{"formula": "Zr₂Te (zirconium telluride)", "sg": "P6₃/mmc", "xc": "r²SCAN+SOC", "volume [Å³ per atom]": 24.6}